Crystal; System; Method; Remark; Result
otherwise clean Si(001)-2×1; band of the Ge-H stretch of GeH bonded to three Si (one mode per cell) at the reacting site before the step Cl* + H* → HCl(g) (at the two atoms of one dimer (Si-Cl and Ge-H)), 2.4 nm² cell; GGA-PBEsol; -; mean internuclear distance r of the bonds taking part in the stretch 1.546 angstrom
gas-phase reaction OCHNCO → NHCO + CO; -; rev-vdW-DF2//PBE0-D3(BJ); not checked against measurements; Δ_rH(298 K) 29.5 kJ mol⁻¹
ionizing electron–Ru(C6H6)2 collision producing Ru(C6H6) + C6H6⁺ + 2e in the gas phase; -; B2GP-PLYP-D3(BJ)//ωB97X-D3(BJ); not checked against measurements; 0 K thermochemical limit for the reaction 11.54 eV
gaseous MoBr(CO)4⁺; singlet, cation of: bromotetracarbonylmolybdenum; ωB97M-V//ωB97X-D3(BJ); a ground state's spin is unsure; electronic energy difference (triplet minus singlet) 0.00 eV
clean MgO(100) surface; O atom (bonded to H and C) of intact adsorbed acetic acid, coverage 0.71 per nm²; r²SCAN on r²SCAN+rVV10 geometries; "at best metastable, as a reacted form is lower; less sure, as electrons probably drifted into a level that the hole pulls down"; "q_Bader(O) with the core hole (hole charge included) -0.86 e; increase in the adsorbate's Bader electron population with the core hole (an overestimate of the charge transfer) 0.21"
polar o-phase (Pca21) HfO2 (100) film with 6 layers of metal ions and vacuum on both sides; polar axis c, with 4 H2O taken up on each face per 25 Å² cell; one-shot HSE06 on r²SCAN+rVV10 orbitals and geometries; "this method missed its lab check; some molecules are loosely bound and turn easily; sensitive to the arrangement of H; the k-mesh can miss a band edge"; ionization energy (IE) from the bulk VBM to the mean vacuum level of the two faces 6.39 eV
Pt_3/TiN(111)-Ti (clean surface, Ti-terminated); lowest form found, unreacted with the surface; GGA-PBEsol; "the same calculation in r2SCAN+rVV10 missed its lab check; includes a change of the slab's own moment; the slab's magnetism may be an artefact"; "energy gain per atom on clustering of isolated adatoms (positive if clustering is favorable) 0.10 eV; binding energy of one atom to the rest of the adsorbed cluster, relative to an isolated adatom (positive if bound) 0.22 eV; E/atom above the bulk metal -1.08 eV"
O vacancy near the interface of HfO2 on SiO2 on Si(001); 0.3 Å into the Si from interface 1, the upper (001) face of Si against SiO2, total charge 0, reaction: among the atoms of Si-Si + HCl, a step that breaks Si-Si, Hf-Cl and O-H and forms Si-H, Si-Cl and Si-H; r²SCAN + transition-state theory with a kT/h prefactor; "one path at one site in one model; a more direct path may be much lower; an end point may not be fully relaxed; more than one step, with one saddle converged; not checked against measurements"; "log₁₀ of the forward reaction rate (s⁻¹) including zero-point energy at 125 °C -8.3; log₁₀ of the forward reaction rate (s⁻¹) including zero-point energy at 400 °C 0.6"
the aqueous equilibrium [Zr(OH)2(H2O)6]²⁺ ⇌ [Zr(OH)3(H2O)3]⁺ + 2 H2O + H⁺; -; ωB97M-V/SMD//B3LYP-D4 with 12 explicit outer waters; "this method missed its lab check; the method's mean absolute error on like measurements is 1.6 log units"; "acid dissociation constant (pKa) at 25 °C 4.1; ΔG° of reaction at 25 °C 23.5 kJ mol⁻¹"
interstitial oxygen in amorphous Ga2O3; at a site where it rests at charge 0 as a peroxide ion, with O bonded to Ga at 1.93 Å, Ga at 2.05 Å, and O bonded to Ga at 1.85 Å, Ga at 2.02 Å; HSE06 (relaxed in HSE06); "a learned potential made the glass; not checked against measurements, and a related check on crystals missed; the RPA puts such levels lower in energy; one site in one model"; E_CBM - E(−2/0) 1.84 eV
P_N in free-standing monolayer h-BN; -; dielectric-dependent range-separated hybrid r²SCAN; -; "q at E_F = E_VBM + E_g/2 0.00 e; q_max (stable charge states) 0.00 e; smallest stable q (signed) -1 e"
amorphous oxide with a metal composition of In:Ga:Zn = 2:1:1; "11 O atoms (those within 4 Å of the defect) at an O vacancy holding one H (charge -1; as H on metal; the missing O was bonded to 1 In and 2 Ga; nearest metals Ga at 1.8 Å, In at 2.1 Å, Ga at 2.7 Å, In at 3.2 Å and Zn at 3.3 Å)"; r²SCAN; "not checked against measurements; a learned potential made the glass; it may ionize in a larger cell; metals trap two of the electrons, and in HSE06 such forms are almost never as stable as charge +1; includes a lasting rearrangement of the glass; without the cell's charged background, about 0.2 eV higher per unit of positive charge"; average defect-induced change in the initial-state O 1s binding energy of the same atoms 0.08 eV